Calculated properties

A Zn atom (bonded to 4 O; 2.44 Å from the defect) at an O vacancy holding one H (charge +1; as H on metal; the missing O was bonded to 1 Ga and 2 Zn; nearest metals Ga at 1.7 Å, Zn at 1.8 Å, Zn at 2.4 Å, Zn at 3.3 Å and Zn at 3.4 Å) in reduced-density amorphous InGaZnO4 (ρ = 5.53 g cm⁻³) was studied in LAK on r²SCAN geometries (remark: such values missed their lab check; a learned potential made the glass), where its ⁶⁷Zn NQCC (C_Q) equals 27.8 MHz.